Simulation summary

| compound | case | functional | remark | result |
|---|---|---|---|---|
| β-Si3N4(0001) with 6.0 NH2 and 6.0 NH per nm² | etch step (*N)2(*NH)TiF + HF(g) → (*N)2TiF2···*NH2 (HF adding across the Ti-N back bond (to *NH); Ti in place of the reacting Si atom), 1.50 nm² cell | HSE06-D3(BJ)//r2SCAN+rVV10 with a CCSD(T) cluster correction | r2SCAN+rVV10 missed its lab check on barriers | activation barrier relative to the adsorbed reactants 0.74 eV; E(TS) − E(separated reactants) 0.06 eV; backward barrier 0.90 eV |
| a-SiO2 surface, F surface density 4.1 nm⁻² | etch step (*O)3SiF + H(g) → (*O)2SiHF + *O• (H• breaking the Si-O back bond, from the Si side), initial Si site coordination: 1 F at 1.56 Å + 3 O at 1.61/1.62/1.63 Å, A_cell = 1.45 nm² | rev-vdW-DF2//r2SCAN+rVV10 | r2SCAN+rVV10 missed its lab check on barriers; one patch of a glass that a learned potential made; one site of one small amorphous model; semilocal DFT tends to lower or remove radicals' barriers; the surface is metastable, as it has a lower form | activation barrier relative to the adsorbed state 1.93 eV; energy of the transition state relative to the isolated reactants 1.85 eV; barrier height for the reverse reaction 1.03 eV; overall barrier (largest rise from any state to a later one) 1.93 eV |
| bare Ge(111)-(2×2) surface with adatoms | reaction GeH3Cl(g) → GeH3* + Cl* (dissociative adsorption; GeH3 goes to the Ge rest atom and Cl to the Ge adatom) at an adatom and the nearest rest atom (bare Ge and bare Ge), cell cross-section 1.66 nm² parallel to the surface | HSE06-D3(BJ)//r2SCAN+rVV10 | r2SCAN+rVV10 missed its lab check on barriers | activation barrier relative to the adsorbed state 0.20 eV; apparent activation energy (TS relative to the separated reactants) -0.32 eV; reverse activation barrier Ea(rev) 1.30 eV; overall energy barrier (largest rise from any state to a later one) 0.20 eV |
| clean Si(001)-2×1 | reaction GeH3CH3(g) → GeH2CH3* + H* (dissociative adsorption) at neighbouring atoms of two dimers in one row (bare Si and bare Si), 2.36 nm² cell | rev-vdW-DF2//r2SCAN+rVV10 | r2SCAN+rVV10 missed its lab check on barriers | activation barrier relative to the adsorbed state 0.45 eV |